Computed values

[r²SCAN] zinc blende BP, substitutional Ga impurity at the B site: minimum Ga–P interatomic distance in charge state 0 = 2.17 angstrom, magnitude of the Ga displacement from its lattice site for defect charge 0 = 0.02 angstrom